Task: estimate the PBEsol result for the Mn_Ni defect in tetragonal ZrNi2Si2 (I4/mmm) (site fraction 1/10).
Answer: substitution energy 0.79 eV

Q: What does vdW-DF2 give for a (110) slab of CeC2 (roughly 10 Å in thickness, outermost Ce sites occupied by La)?
A: The work function Φ is 2.80 eV.

Task: estimate the PET-OMat-S+D3(BJ) (machine-learned potential) result for Co substituting for S (site 1 of 3) in HfS3 (P21/m) (1 in 24).
Answer: substitution energy 1.64 eV

Task: estimate the SG4 result for triclinic Pb7S5Se2 (P-1) (remark: doubtful: it includes the strain energy of another functional's geometry).
Answer: formation energy per atom -0.49 eV/atom

Task: estimate the r²SCAN result for the neutral v_Sb defect in rhombohedral GaSb (R-3m) (28-site supercell).
Answer: calculated maximum gap around the Fermi energy 0.382 eV and calculated energy gap between occupied and unoccupied states 0.000 eV
In the lab, undoped GaSb (zincblende, F-43m) shows a band gap of 0.75 eV (300 K).

Q: What does HSE06 give for the neutral Va_Ag defect in rhombohedral AgVF6 (R-3) (32-site supercell)?
A: The calculated maximum gap around the Fermi energy is 1.590 eV, the calculated energy gap between occupied and unoccupied states is 0.000 eV, the total magnetic moment per cell is 1 Bohr magnetons and the largest local spin magnetic moment μ_spin is 0.275 Bohr magnetons.

Task: estimate the HSE06 result for a neutral Ru vacancy in Ti3RuCu2 (P4/mmm) (24-atom cell).
Answer: DOS within ~0.4 eV of EF 0.556 states/eV per atom, near-EF spin polarization -4.94 % and largest local spin magnetic moment μ_spin 1.005 Bohr magnetons

Q: What does r²SCAN give for the (110) face of tetragonal Co4AgAl5 (P4/mmm) (slab thickness = 6.0 Å)?
A: The surface energy per unit area is 2.14 J/m^2.

Task: estimate the r²SCAN result for the Sb_Mg defect in cubic Mg6SiO8 (Fm-3m) (site fraction 1/12).
Answer: substitution energy 9.37 eV

Task: estimate the PBEsol result for SrCaMg4O6 (C2).
Answer: volume per atom 11.5 Å³/atom

Q: What does r²SCAN give for the (001) face of monoclinic KAl2NbO6 (C2/c) (slab thickness = 11.3 Å)?
A: The calculated direct band gap is 2.790 eV.

Q: What does LDA give for the neutral v_S defect (next to 1 Ga, 1 Mg and 2 Y) in orthorhombic MgYGaS4 (Imma) (28 atoms per supercell, pure elements as reference) (remark: doubtful: it includes the strain energy of another functional's geometry)?
A: The formation enthalpy is 3.22 eV.

Q: What does r²SCAN give for the neutral v_C defect in orthorhombic LiBC2O4F2 (Cmcm) (40 atoms per supercell, pure elements as reference)?
A: The formation enthalpy is 2.71 eV.

Q: What does r2SCAN+SOC give for the (010) face of monoclinic Sr2ZnPBi (P21/m) (slab thickness = 4.5 Å)?
A: The EA is 2.72 eV.

Q: What does HSE06 give for the (11-20) face of rhombohedral MgHg2ZnS4 (R3m) (slab thickness = 6.0 Å)?
A: The calculated band gap Eg is 2.64 eV.

Q: What does r²SCAN give for monoclinic Ca4Au5Si3 (Cm)?
A: The cell parameter a is 10.54 Å, the lattice constant b is 4.451 Å and the unit cell dimension c is 10.57 Å.